First-principles data

formula	case	theory	remark	result
amorphous InGaZnO_x (In/Ga/Zn molar ratio 1/3/2)	interstitial H (charge 0; as H on metal; nearest metals Zn at 1.9 Å, In at 2.2 Å, Ga at 2.2 Å, Ga at 3.1 Å and Ga at 3.3 Å)	r2SCAN	not checked against measurements; a learned potential made the glass; the structure isn't a minimum in HSE06; this form is never the stable one in HSE06	rms width of the whole ESR spectrum from In, Ga and H hyperfine coupling 29.1 mT; standard deviation of the complete electron paramagnetic resonance line shape from hyperfine coupling to all indium, gallium and hydrogen nuclei but the single largest contributor 19.0 mT; spin PR (fraction of the ~170-atom supercell) 0.029
a-InZnO (In:Zn = 1:2)	O vacancy holding one H (charge 0; with one electron trapped on metals)	HSE06 on r2SCAN geometries	not checked against measurements; a learned potential made the glass; such forms are almost never the stable ones; most sites may ionize in a larger cell	rms width of the whole ESR spectrum from In, Ga and H hyperfine splittings (mean of 5 sites) 266.3 mT; total In, Ga and H hyperfine broadening of the ESR signal (1σ), lowest of 5 sites 4.9 mT; SD of the complete ESR hyperfine pattern from In, Ga and H (maximum of 5 sites) 594.8 mT; standard deviation (1σ) across 5 sites of the overall rms ESR linewidth from In, Ga and H hyperfine coupling 215.0 mT
amorphous In-Ga-Zn oxide (In:Ga:Zn = 2:3:1)	interstitial H (charge 0; as H on metal; nearest metals Zn at 1.9 Å, Zn at 1.9 Å, In at 2.8 Å, In at 3.0 Å and Ga at 3.2 Å)	r2SCAN	not checked against measurements; a learned potential made the glass; this form is never the stable one in HSE06	rms width of the whole ESR spectrum from In, Ga and H hyperfine coupling 14.8 mT; standard deviation of the complete electron paramagnetic resonance line shape from hyperfine coupling to all indium, gallium and hydrogen nuclei but the single largest contributor 6.5 mT; spin PR (fraction of the ~170-atom supercell) 0.055
a-InGaZnO4 (cooling rate 270 K/ps)	O vacancy (charge +1; the missing O was bonded to 2 In and 1 Zn; nearest metals Zn at 1.9 Å, In at 2.2 Å, In at 2.5 Å, Zn at 2.8 Å and Zn at 3.1 Å)	r2SCAN	not checked against measurements; a learned potential made the glass; this form is never the stable one in HSE06	rms width of the whole ESR spectrum from In, Ga and H hyperfine coupling 305.1 mT; standard deviation of the complete electron paramagnetic resonance line shape from hyperfine coupling to all indium, gallium and hydrogen nuclei but the single largest contributor 7.6 mT; spin PR (fraction of the ~170-atom supercell) 0.049
amorphous InGaZnO_x (In/Ga/Zn molar ratio 1/3/6)	interstitial H (charge 0; as H on metal; nearest metals Zn at 1.7 Å, In at 2.3 Å, Zn at 2.5 Å, Ga at 2.6 Å and Ga at 3.2 Å)	r2SCAN	not checked against measurements; a learned potential made the glass; the structure isn't a minimum in HSE06; this form is never the stable one in HSE06	rms width of the whole ESR spectrum from In, Ga and H hyperfine coupling 23.4 mT; standard deviation of the complete electron paramagnetic resonance line shape from hyperfine coupling to all indium, gallium and hydrogen nuclei but the single largest contributor 14.5 mT; spin PR (fraction of the ~150-atom supercell) 0.038
amorphous In-Ga-Zn oxide (In:Ga:Zn = 10:1:1)	O vacancy (charge +1; the missing O was bonded to 3 In; nearest metals In at 1.7 Å, In at 2.2 Å, In at 2.3 Å, In at 3.2 Å and In at 3.6 Å)	HSE06 on r2SCAN geometries	not checked against measurements; a learned potential made the glass; this form is never the stable one in HSE06	rms width of the whole ESR spectrum from In, Ga and H hyperfine coupling 370.3 mT; standard deviation of the complete electron paramagnetic resonance line shape from hyperfine coupling to all indium, gallium and hydrogen nuclei but the single largest contributor 26.4 mT; spin PR (fraction of the ~180-atom supercell) 0.035
a-GaZnO (Ga:Zn = 5:1)	O vacancy (charge +1; the missing O was bonded to 3 Ga; nearest metals Ga at 1.6 Å, Ga at 2.7 Å, Ga at 2.8 Å, Ga at 3.1 Å and Ga at 3.4 Å)	LAK on r2SCAN geometries	not checked against measurements; a learned potential made the glass; this form is never the stable one in HSE06	rms width of the whole ESR spectrum from In, Ga and H hyperfine coupling 162.9 mT; standard deviation of the complete electron paramagnetic resonance line shape from hyperfine coupling to all indium, gallium and hydrogen nuclei but the single largest contributor 4.2 mT; spin PR (fraction of the ~170-atom supercell) 0.020
glassy Ga2O3	O vacancy (charge +1; the missing O was bonded to 3 Ga; nearest metals Ga at 1.6 Å, Ga at 2.8 Å, Ga at 2.9 Å, Ga at 3.2 Å and Ga at 3.3 Å)	r2SCAN	not checked against measurements; a learned potential made the glass; this form is never the stable one in HSE06	rms width of the whole ESR spectrum from In, Ga and H hyperfine coupling 208.1 mT; standard deviation of the complete electron paramagnetic resonance line shape from hyperfine coupling to all indium, gallium and hydrogen nuclei but the single largest contributor 7.0 mT; spin PR (fraction of the ~180-atom supercell) 0.018
amorphous Ga-Zn oxide (Ga:Zn = 2:1)	O vacancy (charge +1; the missing O was bonded to 2 Ga and 2 Zn; nearest metals Ga at 1.8 Å, Zn at 2.1 Å, Ga at 2.4 Å, Zn at 2.5 Å and Ga at 3.4 Å)	r2SCAN	not checked against measurements; a learned potential made the glass; this form is never the stable one in HSE06	rms width of the whole ESR spectrum from In, Ga and H hyperfine coupling 121.5 mT; standard deviation of the complete electron paramagnetic resonance line shape from hyperfine coupling to all indium, gallium and hydrogen nuclei but the single largest contributor 3.3 mT; spin PR (fraction of the ~170-atom supercell) 0.026
amorphous InGaZnO_x (In/Ga/Zn molar ratio 3/2/1)	O vacancy (charge +1; the missing O was bonded to 1 In, 1 Ga and 2 Zn; nearest metals Ga at 1.9 Å, Zn at 2.2 Å, Zn at 2.2 Å, In at 2.4 Å and In at 3.5 Å)	HSE06 on r2SCAN geometries	not checked against measurements; a learned potential made the glass; it may ionize in a larger cell; this form is never the stable one in HSE06	rms width of the whole ESR spectrum from In, Ga and H hyperfine coupling 55.7 mT; standard deviation of the complete electron paramagnetic resonance line shape from hyperfine coupling to all indium, gallium and hydrogen nuclei but the single largest contributor 16.7 mT; spin PR (fraction of the ~170-atom supercell) 0.041
amorphous In-Ga-Zn oxide (In:Ga:Zn = 1:2:1)	O vacancy (charge +1; the missing O was bonded to 1 In and 2 Ga; nearest metals Ga at 1.6 Å, Ga at 2.8 Å, In at 2.8 Å, In at 2.9 Å and Zn at 3.2 Å)	LAK on r2SCAN geometries	not checked against measurements; a learned potential made the glass; this form is never the stable one in HSE06	rms width of the whole ESR spectrum from In, Ga and H hyperfine coupling 135.2 mT; standard deviation of the complete electron paramagnetic resonance line shape from hyperfine coupling to all indium, gallium and hydrogen nuclei but the single largest contributor 17.0 mT; spin PR (fraction of the ~170-atom supercell) 0.024
a-GaZnO (Ga:Zn = 1:1)	O vacancy (charge +1; the missing O was bonded to 2 Ga and 1 Zn; nearest metals Ga at 1.5 Å, Ga at 2.0 Å, Zn at 2.1 Å, Ga at 3.3 Å and Ga at 3.4 Å)	LAK on r2SCAN geometries	not checked against measurements; a learned potential made the glass; this form is never the stable one in HSE06	rms width of the whole ESR spectrum from In, Ga and H hyperfine coupling 57.3 mT; standard deviation of the complete electron paramagnetic resonance line shape from hyperfine coupling to all indium, gallium and hydrogen nuclei but the single largest contributor 2.3 mT; spin PR (fraction of the ~160-atom supercell) 0.045
amorphous InGaZnO_x (In/Ga/Zn molar ratio 2/1/3)	O vacancy holding one H (charge 0; as H on metal; the missing O was bonded to 2 In and 1 Zn; nearest metals Zn at 1.8 Å, In at 2.1 Å, In at 2.3 Å, In at 3.4 Å and Zn at 3.4 Å)	HSE06 on r2SCAN geometries	not checked against measurements; a learned potential made the glass; it may ionize in a larger cell; this form is never the stable one in HSE06	rms width of the whole ESR spectrum from In, Ga and H hyperfine coupling 253.2 mT; standard deviation of the complete electron paramagnetic resonance line shape from hyperfine coupling to all indium, gallium and hydrogen nuclei but the single largest contributor 177.6 mT; spin PR (fraction of the ~160-atom supercell) 0.059
amorphous In-Ga-Zn oxide (In:Ga:Zn = 3:1:1)	O vacancy (charge +1; the missing O was bonded to 3 In and 1 Ga; nearest metals In at 1.9 Å, Ga at 2.0 Å, In at 2.7 Å, In at 2.7 Å and In at 3.6 Å)	LAK on r2SCAN geometries	not checked against measurements; a learned potential made the glass; this form is never the stable one in HSE06	rms width of the whole ESR spectrum from In, Ga and H hyperfine coupling 235.6 mT; standard deviation of the complete electron paramagnetic resonance line shape from hyperfine coupling to all indium, gallium and hydrogen nuclei but the single largest contributor 23.1 mT; spin PR (fraction of the ~170-atom supercell) 0.057
a-InGaO (In:Ga = 1:1)	O vacancy (charge +1; the missing O was bonded to 2 In and 1 Ga; nearest metals In at 2.0 Å, In at 3.0 Å, Ga at 3.1 Å, Ga at 3.2 Å and Ga at 3.3 Å)	r2SCAN	not checked against measurements; a learned potential made the glass; this form is never the stable one in HSE06	rms width of the whole ESR spectrum from In, Ga and H hyperfine coupling 749.6 mT; standard deviation of the complete electron paramagnetic resonance line shape from hyperfine coupling to all indium, gallium and hydrogen nuclei but the single largest contributor 20.2 mT; spin PR (fraction of the ~180-atom supercell) 0.020
a-InGaO (In:Ga = 1:2)	O vacancy (charge +1; the missing O was bonded to 1 In and 2 Ga; nearest metals In at 2.1 Å, Ga at 2.3 Å, Ga at 2.4 Å, In at 3.1 Å and Ga at 3.5 Å)	r2SCAN	not checked against measurements; a learned potential made the glass; this form is never the stable one in HSE06	rms width of the whole ESR spectrum from In, Ga and H hyperfine coupling 638.6 mT; standard deviation of the complete electron paramagnetic resonance line shape from hyperfine coupling to all indium, gallium and hydrogen nuclei but the single largest contributor 21.4 mT; spin PR (fraction of the ~180-atom supercell) 0.025
amorphous In-Zn oxide (In:Zn = 2:1)	interstitial H (charge 0; as H on metal; nearest metals Zn at 1.8 Å, Zn at 1.9 Å, Zn at 2.4 Å, In at 2.6 Å and In at 2.9 Å)	r2SCAN	not checked against measurements; a learned potential made the glass; the structure isn't a minimum in HSE06; this form is never the stable one in HSE06	rms width of the whole ESR spectrum from In, Ga and H hyperfine coupling 16.9 mT; standard deviation of the complete electron paramagnetic resonance line shape from hyperfine coupling to all indium, gallium and hydrogen nuclei but the single largest contributor 8.4 mT; spin PR (fraction of the ~170-atom supercell) 0.042
amorphous In2O3	O vacancy (charge +1; the missing O was bonded to 4 In; nearest metals In at 2.0 Å, In at 2.2 Å, In at 2.3 Å, In at 2.7 Å and In at 3.4 Å)	HSE06 on r2SCAN geometries	not checked against measurements; a learned potential made the glass; it may ionize in a larger cell; this form is never the stable one in HSE06	rms width of the whole ESR spectrum from In, Ga and H hyperfine coupling 216.1 mT; standard deviation of the complete electron paramagnetic resonance line shape from hyperfine coupling to all indium, gallium and hydrogen nuclei but the single largest contributor 98.8 mT; spin PR (fraction of the ~180-atom supercell) 0.072
a-InZnO (In:Zn = 1:3)	O vacancy (charge +1; the missing O was bonded to 1 In and 3 Zn; nearest metals Zn at 2.0 Å, Zn at 2.2 Å, In at 2.4 Å, Zn at 2.8 Å and Zn at 3.4 Å)	HSE06 on r2SCAN geometries	not checked against measurements; a learned potential made the glass; it may ionize in a larger cell; this form is never the stable one in HSE06	rms width of the whole ESR spectrum from In, Ga and H hyperfine coupling 18.7 mT; standard deviation of the complete electron paramagnetic resonance line shape from hyperfine coupling to all indium, gallium and hydrogen nuclei but the single largest contributor 13.8 mT; spin PR (fraction of the ~150-atom supercell) 0.068
amorphous InGaZnO_x (In/Ga/Zn molar ratio 1/1/4)	interstitial H (charge 0; with a neutral H atom or a hole on O)	r2SCAN	not checked against measurements; a learned potential made the glass; such forms are almost never the stable ones; most sites ionize in HSE06	rms width of the whole ESR spectrum from In, Ga and H hyperfine splittings (mean of 8 sites) 15.2 mT; total In, Ga and H hyperfine broadening of the ESR signal (1σ), lowest of 8 sites 11.2 mT; SD of the complete ESR hyperfine pattern from In, Ga and H (maximum of 8 sites) 25.3 mT; standard deviation (1σ) across 8 sites of the overall rms ESR linewidth from In, Ga and H hyperfine coupling 4.7 mT
amorphous In-Ga-Zn oxide (In:Ga:Zn = 4:1:1)	interstitial H (charge 0; with a neutral H atom or a hole on O)	r2SCAN	not checked against measurements; a learned potential made the glass; such forms are almost never the stable ones; most sites ionize in HSE06	rms width of the whole ESR spectrum from In, Ga and H hyperfine splittings (mean of 5 sites) 27.8 mT; total In, Ga and H hyperfine broadening of the ESR signal (1σ), lowest of 5 sites 16.7 mT; SD of the complete ESR hyperfine pattern from In, Ga and H (maximum of 5 sites) 45.2 mT; standard deviation (1σ) across 5 sites of the overall rms ESR linewidth from In, Ga and H hyperfine coupling 12.8 mT
a-InZnO (In:Zn = 1:5)	O vacancy (charge +1; the missing O was bonded to 2 In and 2 Zn; nearest metals Zn at 2.0 Å, In at 2.3 Å, Zn at 2.5 Å, In at 2.9 Å and Zn at 3.3 Å)	r2SCAN	not checked against measurements; a learned potential made the glass; it may ionize in a larger cell; this form is never the stable one in HSE06	rms width of the whole ESR spectrum from In, Ga and H hyperfine coupling 186.3 mT; standard deviation of the complete electron paramagnetic resonance line shape from hyperfine coupling to all indium, gallium and hydrogen nuclei but the single largest contributor 33.2 mT; spin PR (fraction of the ~150-atom supercell) 0.146
a-GaZnO (Ga:Zn = 1:5)	O vacancy (charge +1; the missing O was bonded to 5 Zn; nearest metals Zn at 2.2 Å, Zn at 2.2 Å, Zn at 2.3 Å, Zn at 2.4 Å and Zn at 2.7 Å)	LAK on r2SCAN geometries	not checked against measurements; a learned potential made the glass; it may ionize in a larger cell; this form is never the stable one in HSE06	rms width of the whole ESR spectrum from In, Ga and H hyperfine coupling 2.0 mT; standard deviation of the complete electron paramagnetic resonance line shape from hyperfine coupling to all indium, gallium and hydrogen nuclei but the single largest contributor 1.0 mT; spin PR (fraction of the ~150-atom supercell) 0.080
amorphous InGaZnO_x (In/Ga/Zn molar ratio 2/1/1)	O vacancy (charge +1; the missing O was bonded to 2 In and 2 Zn; nearest metals In at 2.1 Å, Zn at 2.2 Å, In at 2.3 Å, Zn at 2.5 Å and Zn at 3.5 Å)	HSE06 on r2SCAN geometries	not checked against measurements; a learned potential made the glass; it may ionize in a larger cell; this form is never the stable one in HSE06	rms width of the whole ESR spectrum from In, Ga and H hyperfine coupling 206.0 mT; standard deviation of the complete electron paramagnetic resonance line shape from hyperfine coupling to all indium, gallium and hydrogen nuclei but the single largest contributor 86.9 mT; spin PR (fraction of the ~170-atom supercell) 0.074
amorphous InGaZnO_x (In/Ga/Zn molar ratio 4/2/3)	O vacancy (charge +1; the missing O was bonded to 2 In and 2 Zn; nearest metals In at 1.9 Å, Zn at 2.2 Å, In at 2.3 Å, Zn at 2.6 Å and In at 3.4 Å)	LAK on r2SCAN geometries	not checked against measurements; a learned potential made the glass; this form is never the stable one in HSE06	rms width of the whole ESR spectrum from In, Ga and H hyperfine coupling 279.3 mT; standard deviation of the complete electron paramagnetic resonance line shape from hyperfine coupling to all indium, gallium and hydrogen nuclei but the single largest contributor 109.5 mT; spin PR (fraction of the ~170-atom supercell) 0.054
amorphous In-Ga-Zn oxide (In:Ga:Zn = 3:1:2)	interstitial H (charge 0; as H on metal; nearest metals Zn at 1.9 Å, In at 2.1 Å, In at 2.4 Å, Zn at 2.8 Å and In at 3.3 Å)	LAK on r2SCAN geometries	not checked against measurements; a learned potential made the glass; the structure isn't a minimum in HSE06; this form is never the stable one in HSE06	rms width of the whole ESR spectrum from In, Ga and H hyperfine coupling 28.2 mT; standard deviation of the complete electron paramagnetic resonance line shape from hyperfine coupling to all indium, gallium and hydrogen nuclei but the single largest contributor 17.1 mT; spin PR (fraction of the ~170-atom supercell) 0.047
amorphous In-Ga-Zn oxide (In:Ga:Zn = 1:4:1)	interstitial H (charge 0; as H on metal; nearest metals Zn at 1.7 Å, Ga at 2.1 Å, Ga at 2.6 Å, Ga at 2.7 Å and Ga at 3.1 Å)	r2SCAN	not checked against measurements; a learned potential made the glass; this form is never the stable one in HSE06	rms width of the whole ESR spectrum from In, Ga and H hyperfine coupling 18.5 mT; standard deviation of the complete electron paramagnetic resonance line shape from hyperfine coupling to all indium, gallium and hydrogen nuclei but the single largest contributor 4.3 mT; spin PR (fraction of the ~170-atom supercell) 0.033
amorphous InGaZnO_x (In/Ga/Zn molar ratio 1/1/2)	interstitial H (charge 0; as H on metal; nearest metals Zn at 1.7 Å, Zn at 2.0 Å, Ga at 2.6 Å, Ga at 3.3 Å and In at 3.3 Å)	LAK on r2SCAN geometries	not checked against measurements; a learned potential made the glass; the structure isn't a minimum in HSE06; this form is never the stable one in HSE06	rms width of the whole ESR spectrum from In, Ga and H hyperfine coupling 16.7 mT; standard deviation of the complete electron paramagnetic resonance line shape from hyperfine coupling to all indium, gallium and hydrogen nuclei but the single largest contributor 10.2 mT; spin PR (fraction of the ~160-atom supercell) 0.032